crystal  symmetry  system  method  remark  total energy with respect to the C2-ordered phase [meV/atom]
triclinic ordered AgAlS0.5Te1.5  P1  P1-ordered, unlike-pair fraction 50%  DFT-PBEsol  -  0.001
monoclinic YInCl6  C2/m  -  DFT (LDA)  doubtful: it includes the strain energy of another functional's geometry  -5.089